Computed values

Calculations on an O atom (bonded to 1 In, 1 Ga and 1 Zn at 1.82 to 2.17 Å) in a-InGaZnO4 (low density, 4.75 g/cc) (defect-free, melt-quenched sample 5) with LAK on r2SCAN geometries (remark: such values missed their lab check; a learned potential made the glass) yield a C_Q(¹⁷O) of 3.61 MHz.